Computed values

A (11-20) film of RbBS2 (about 8 Å thick) was studied in HSE06, where its electron affinity equals 0.94 eV.